Calculated properties

## BaNi2PAs [I4mm]
PBEsol results
density of electronic states g(E) within roughly 0.2 eV on either side of the Fermi level: 0.739 states/eV per atom

## tetragonal BaTiO3 [P4mm], -2% uniaxial strain along [100]
PBEsol results
lowest optical-branch frequency at the BZ center (negative for an imaginary mode): -130.9 1/cm

## SnPt3Se8, 2D form
WC results
CBM depth below vacuum: 4.55 eV

## Mn3PtTe4 [C2/m], ferromagnetic (010) sheets with alternating magnetization
LDA results
magnetic moment per atom: 0.00 μB per atom

## Pb3ZnS2Se2 [I4/mmm]
LDA results
remark: doubtful: the gap is so narrow that the bands may be inverted
me*: 0.23 m_e

## GeSb2Te4 [R-3m], -0.75% uniaxial strain along [1-100]
r2SCAN results
computed bandgap: 0.00 eV

## HfZrSiGeTe8, 2D form
PBE results
ionization potential: 4.71 eV

## CoNi [Imma]
MACE-MPA-0 (machine-learned potential) results
enthalpy of formation: 0.01 eV per atom

## Li6ZnO4 [P42/nmc]
LDA (VWN) results
computed minimum direct energy gap: 3.555 eV

## hexagonal MoP
r2SCAN results
lowest optical-branch frequency at the BZ center (negative for an imaginary mode): 397.6 1/cm

## cubic ZrN, under biaxial strain of +1.2% in the (001) plane
PBEsol results
lowest optical-branch frequency at the BZ center (negative for an imaginary mode): 467.0 1/cm

## Si2GeSn [Pmma], -0.8% [100] uniaxial strain
SCAN results
computed bandgap: 0.00 eV